First-principles data

* Fe2TiSn (P4/mmm): r²SCAN n(Sn 5p) per atom summed over filled states 3.3, EF-referenced center of mass of the occupied Sn 5p partial DOS -3.52 eV
* Sc2IrPd3Si4 (P-4m2): r²SCAN n(Si 3p) per atom summed over filled states 3.0, EF-referenced center of mass of the occupied Si 3p partial DOS -4.14 eV
* K3CeU3Se8 (R-3m): r2SCAN+rVV10 n(K 3p) per atom summed over filled states 6.0, EF-referenced center of mass of the occupied K 3p partial DOS -14.79 eV, n(Ce 5d) per atom summed over filled states 1.8, n(Ce 4f) per atom summed over filled states 1.2, EF-referenced center of mass of the occupied Ce 4f partial DOS -0.43 eV, n(U 6d) per atom summed over filled states 2.1
* CaPtInSn (Cmc2_1): r²SCAN n(Sn 5s) per atom summed over filled states 1.4, EF-referenced center of mass of the occupied Sn 5s partial DOS -7.78 eV, n(Sn 5p) per atom summed over filled states 3.0, EF-referenced center of mass of the occupied Sn 5p partial DOS -3.27 eV
* CsBaNpO4 (I4mm): r2SCAN+U n(Cs 5p) per atom summed over filled states 5.9, barycentre of the filled part of the Cs 5p band referenced to the valence band edge Ev -8.51 eV, n(Ba 5p) per atom summed over filled states 5.9, barycentre of the filled part of the Ba 5p band referenced to the valence band edge Ev -13.00 eV, n(Np 6d) per atom summed over filled states 1.6, barycentre of the filled part of the Np 6d band referenced to the valence band edge Ev -4.12 eV
* CaIn4Sn (Cmcm): r²SCAN n(In 5s) per atom summed over filled states 1.3, EF-referenced center of mass of the occupied In 5s partial DOS -5.13 eV, n(In 5p) per atom summed over filled states 2.0, EF-referenced center of mass of the occupied In 5p partial DOS -3.14 eV, n(Sn 5s) per atom summed over filled states 1.6, EF-referenced center of mass of the occupied Sn 5s partial DOS -6.52 eV
* MnVTe4 (P2/m): r2SCAN+rVV10 n(Mn 3d) per atom summed over filled states 5.5, EF-referenced center of mass of the occupied Mn 3d partial DOS -3.24 eV, n(V 3d) per atom summed over filled states 3.8, EF-referenced center of mass of the occupied V 3d partial DOS -1.56 eV, n(Te 5s) per atom summed over filled states 1.9, EF-referenced center of mass of the occupied Te 5s partial DOS -11.11 eV
* CsPbMnCl6 (P1): r2SCAN+U+rVV10 n(Cs 5p) per atom summed over filled states 6.0, barycentre of the filled part of the Cs 5p band referenced to the valence band edge Ev -6.25 eV, n(Pb 6s) per atom summed over filled states 1.9, barycentre of the filled part of the Pb 6s band referenced to the valence band edge Ev -6.39 eV, n(Pb 6p) per atom summed over filled states 1.2, n(Mn 3d) per atom summed over filled states 5.1
* Nowotny–Juza LiMgAs: r²SCAN n(As 4s) per atom summed over filled states 1.7, barycentre of the filled part of the As 4s band referenced to the valence band edge Ev -9.93 eV, n(As 4p) per atom summed over filled states 5.0, barycentre of the filled part of the As 4p band referenced to the valence band edge Ev -1.78 eV
* Co2MnS4 (P4122): r²SCAN n(Co 3d) per atom summed over filled states 7.6, EF-referenced center of mass of the occupied Co 3d partial DOS -2.32 eV, n(Mn 3d) per atom summed over filled states 5.3, EF-referenced center of mass of the occupied Mn 3d partial DOS -3.53 eV, n(S 3p) per atom summed over filled states 4.7, EF-referenced center of mass of the occupied S 3p partial DOS -4.07 eV
* TlBa2InI6 (R3): r2SCAN+rVV10 n(Tl 6s) per atom summed over filled states 2.0, barycentre of the filled part of the Tl 6s band referenced to the valence band edge Ev -4.34 eV, n(Tl 6p) per atom summed over filled states 1.0, n(Ba 5p) per atom summed over filled states 6.0, barycentre of the filled part of the Ba 5p band referenced to the valence band edge Ev -13.11 eV, n(In 5s) per atom summed over filled states 2.0
* AuCr(SO4)2 (C2/m): r2SCAN+U n(O 2p) per atom summed over filled states 4.9, barycentre of the filled part of the O 2p band referenced to the valence band edge Ev -4.57 eV
* Ba2Cu3MgF14 (P-1): r²SCAN n(Ba 5p) per atom summed over filled states 6.0, barycentre of the filled part of the Ba 5p band referenced to the valence band edge Ev -10.28 eV, n(Cu 3d) per atom summed over filled states 8.8, barycentre of the filled part of the Cu 3d band referenced to the valence band edge Ev -3.71 eV, n(F 2p) per atom summed over filled states 5.7, barycentre of the filled part of the F 2p band referenced to the valence band edge Ev -3.56 eV
* Y2Pd2In (C2/c): r²SCAN n(In 5p) per atom summed over filled states 2.5, EF-referenced center of mass of the occupied In 5p partial DOS -2.32 eV
* LuNiAl (P-62m): r²SCAN n(Al 3p) per atom summed over filled states 2.3, EF-referenced center of mass of the occupied Al 3p partial DOS -2.92 eV
* C15H16FeO2 (P2_1): r2SCAN+rVV10 n(O 2p) per atom summed over filled states 4.5, barycentre of the filled part of the O 2p band referenced to the valence band edge Ev -5.07 eV